Calculated properties

With r2SCAN, we obtain for Mg4Pd2Ag [R-3m] a colour CIELAB (L*) of 91, a colour CIELAB (a*) of -4, a colour CIELAB (b*) of 17 and a colour CIELAB (C*) of 17. With r2SCAN, we obtain for La3AgGa2 [P4/mmm] a colour CIELAB (L*) of 83, a colour CIELAB (a*) of -3, a colour CIELAB (b*) of 4 and a colour CIELAB (C*) of 5. Calculations on InTiTe2 [R3m] with r2SCAN+rVV10 yield a states at the Fermi level per eV per atom of its element (In 5s) of 0.022, a states at the Fermi level per eV per atom of its element (In 5p) of 0.086, a states at the Fermi level per eV per atom of its element (Ti 3d) of 0.36, a states at the Fermi level per eV per atom of its element (Te 5s) of 0.003 and a states at the Fermi level per eV per atom of its element (Te 5p) of 0.075. Calculations on TiTa2VC4 [P2/m] with r2SCAN yield a log moment slope with log volume of 7.09 and a hydrostatic bulk modulus of 285 GPa. With r2SCAN, we obtain for CaPdAl9 [P63/mmc] a states at the Fermi level of 0.31 per eV per atom. Calculations on BaCa2Pt [Cmcm] with r2SCAN yield a resistivity times mean free path along worst axis of 45.1 ×10⁻¹⁶ Ω m². With r2SCAN+U, we obtain for Nd5Co2O12 [P1] (remark: 4f levels left out) an energy above hull of 59 meV/atom, a density of 6.47 g/cm³ and a net moment without 4f moments of 0.00 μB per formula unit. Calculations on Pd14ZnAl [P4/mmm] with r2SCAN yield a volume of 14.7 Å³ per atom.